Calculations on a free-standing (-111) film of 6 cation layers cut from monoclinic (P21/c) Hf0.5Zr0.5O2 (Hf and Zr in alternate planes, 2×1 cell, bare, doped with 2 Y for Hf and 1 O vacancy per 88 Å² cell, dopants in the outermost cation layer) with r²SCAN on r²SCAN+rVV10 geometries (remark: the same calculation in r2SCAN+rVV10 missed its lab check) yield a dopant segregation energy E_seg referenced to the film's middle layers (negative when segregation is favoured) of -1.154 eV per Y.
Calculations on a free-standing (001) film of 6 cation layers cut from polar orthorhombic (Pca21) HfO2 (polar axis c, 1×2 cell, with 2 × (OH⁻ added on the positive face and H⁺ added on the negative face), doped with 1 Y for Hf and 1 interstitial H per 52 Å² cell, dopants in the outermost cation layer at the polarization's negative face) with r²SCAN on r²SCAN+rVV10 geometries (remark: the same calculation in r2SCAN+rVV10 missed its lab check; includes a rearrangement of a face with the dopants in the middle) yield a dopant segregation energy E_seg referenced to the film's middle layers (negative when segregation is favoured) of -1.537 eV per Y.
With LDA on r²SCAN+rVV10 geometries, we obtain for a freestanding (110)-oriented rutile TiO2 (P42/mnm) film 6 cation layers thick (2×1 lateral cell (38 Å²), no adsorbates, 1 substitutional Y at Ti sites and 1 H_i, dopants in cation layer 1 from the surface) (remark: the same calculation in r2SCAN+rVV10 missed its lab check) a dopant segregation energy E_seg referenced to the film's middle layers (negative when segregation is favoured) of -0.668 eV per Y.
Calculations on a free-standing (110) film of 6 cation layers cut from rutile (P42/mnm) GeO2 (2×1 cell, bare, doped with 2 Y for Ge and 1 O vacancy per 36 Å² cell, dopants in the outermost cation layer) with r²SCAN on r²SCAN+rVV10 geometries (remark: the same calculation in r2SCAN+rVV10 missed its lab check) yield a dopant segregation energy E_seg referenced to the film's middle layers (negative when segregation is favoured) of -1.283 eV per Y.